First-principles data

With r²SCAN with spin–orbit coupling, we obtain for SrHg2Sn2 (C2/m) (r2SCAN structure, axes b < c < a) a ρλ (constant λ, from direction-averaged σ) of 45.3 ×10⁻¹⁶ Ω m².